{"compound": "CaCdO2", "space_group": "P4/mmm, No. 123", "method": "DFT (r2SCAN)", "energy above competing phases [meV/atom]": 2}
{"compound": "Cu3AgP8", "space_group": "Pc", "method": "hybrid DFT (HSE06)", "lattice thermal conductivity along a at 300 K by the Boltzmann equation in HSE06 [W/(m K)]": 0.47, "lattice thermal conductivity along b at 300 K by the Boltzmann equation in HSE06 [W/(m K)]": 0.55, "lattice thermal conductivity along c at 300 K by the Boltzmann equation in HSE06 [W/(m K)]": 0.93, "free path beyond which half of the heat is carried at 300 K by the Boltzmann equation in HSE06 [nm]": 2.5, "mean lattice thermal conductivity with one isotope of each element at 300 K by the Boltzmann equation in HSE06 [W/(m K)]": 0.60, "share of the heat-carrying phonons' scattering that is by four-phonon collisions at 300 K by the Boltzmann equation in HSE06 [%]": 17.0}
{"compound": "U2Mo", "space_group": "P6/mmm", "method": "DFT (LDA)", "energy of formation [eV/atom]": 0.0}
{"compound": "Sc2RhN", "space_group": "I4mm, No. 107", "method": "DFT (r2SCAN)", "energy of formation [eV/atom]": -1.5}